DFT results

Formula & Space group & System & Theory & Remark & Result \\
\hline
cubic perovskite PbTiO3 & - & Pm-3m starting model & revPBE & doubtful: it includes the strain energy of another functional's geometry & ΔE relative to P4mm 36.97 meV atom⁻¹ \\
CuGe3Te4 & Cmmm & under an applied pressure of 2 GPa & WC & - & electronic density of states near the Fermi level (within about 0.2 eV) 0.399 states/eV per atom \\